First-principles data

Q: What does RPBE give for Mo–vacancy pair on the Si sublattice in MoSi2 (moly disilicide) (I4/mmm) (remark: the same calculation in r2SCAN missed its lab check on diffusion in compounds; a lower path may exist; uses lower magnetic states in which it wasn't relaxed; may not be converged with the cell's size)?
A: The activation energy of diffusion, formation plus migration (along c, stoichiometric crystal at 300 °C) is 8.07 eV.

Task: estimate the DFT-PBEsol result for Si_i in WSi2 (tungsten silicide) (I4/mmm) (remark: the same calculation in r2SCAN missed its lab check on diffusion in compounds; may not be converged with the cell's size).
Answer: activation energy of diffusion, formation plus migration (in the basal plane, stoichiometric crystal at 300 °C) 6.33 eV and activation energy of diffusion, formation plus migration (along c, stoichiometric crystal at 300 °C) 8.23 eV